DFT results

tetragonal K$_2$NaSbS$_4$ (I-42m) was studied in r²SCAN (remark: doubtful: the cell and its end members may not have kept one structure), where its mixing energy relative to Na$_3$SbS$_4$ and K$_3$SbS$_4$ in the I-43m structure equals -9.995 meV per atom.